Calculated properties

Mo(110)-(2×1)-O (θ = 1/2, 3-fold hollow sites), Mo atom (in C5MoO5; bonded to 5 C, and to O of the surface) of reacted Mo(CO)6 (split into C5MoO5 (on Mo and O) and CO (on Mo)), surface coverage 0.89 nm⁻²; PBEsol ΔSCF on r2SCAN+rVV10 geometries (remark: its lab check passed, but had no case like this; other products may be lower; less sure for a transition metal in a compound); Mo 3d5/2 core-level binding energy (CLBE, Fermi-level reference, aligned to one measured peak) 228.16 eV; Mo 3d5/2 CLS relative to the substrate component 0.26 eV